Calculated properties

CuGeF6 in P-1, No. 2 | r2SCAN | net spin moment: 0.12 μ_B/atom
Y6Co4NiPd in I4/mmm | PBEsol+SOC | DOS within ~0.4 eV of E_F: 0.674 states/eV per atom | largest atomic spin magnetic moment: 0.858 μB | max. abs. orbital moment on a single atom: 0.056 μB
CuSiSO2 in Pmc21 | PBEsol+D3(BJ) | DOS within ~0.4 eV of E_F: 0.296 states/eV per atom | spin polarisation near the Fermi level: -21.31 % | largest atomic spin magnetic moment: 0.223 μB
YInSc2Te2 in P4mm, No. 99 | PBEsol | DOS within ~0.4 eV of E_F: 0.878 states/eV per atom
Sr2CuO2F2 in I4/mmm | PBEsol+DMFT | largest persistent d-electron local moment in the paramagnet: 0.222 μB | largest instantaneous d-electron local moment: 0.772 μB | quasiparticle mass enhancement: 1.899
TiV2Sb in P42/mmc, No. 131 | r2SCAN+D3(BJ) | DOS within ~0.2 eV of E_F: 1.147 states/eV per atom
HfSnS3Se in Cm, No. 8 | HSE06+D3(BJ) | atomic volume: 22.2 A^3/atom
LiIrS2 in P-3m1, No. 164 | PET-OMAD-S (machine-learned potential) | Hill-averaged shear modulus G_H: 35.14 GPa | Young's modulus (Voigt–Reuss–Hill average): 90.83 GPa | elastic tensor component C11: 182.8 GPa | elastic tensor component C12: 60.98 GPa | elastic tensor component C13: 36.61 GPa | elastic tensor component C33: 82.07 GPa
In2BP3 in I-4m2, No. 119 | AM05 | theoretical bandgap: 0.33 eV
MgScCoNi3 in R3m, No. 160 | PET-OMat-S (machine-learned potential) | atomic volume: 13.3 A^3/atom
SrClBr in R-3m, No. 166 | HSE06 | density: 3.575 g/cm3 | mean NN distance: 3.031 Å | length of lattice vector a: 5.073 Å | length of lattice vector c: 25.38 Å | avg. NN distance at the Sr site (8 neighbors): 3.129 Å
Sc2Ni8AlIn in Immm | r2SCAN | atomic volume: 13.7 A^3/atom
InB4N5 in I-4m2, No. 119 | SevenNet-l3i5 (machine-learned potential) (remark: without LO-TO splitting) | maximum zone-center phonon frequency (no LO-TO splitting): 1128 1/cm
AuSeCl in P-1 | HSE06+D3(BJ) | theoretical bandgap: 1.17 eV
TiMoSi2C4 in P3m1, No. 156, at 12 GPa | r2SCAN (remark: without LO-TO splitting) | maximum zone-center phonon frequency (no LO-TO splitting): 832 1/cm
NaGaAsH in P3m1, No. 156 | GW (G0W0 from PBE) | theoretical bandgap: 2.01 eV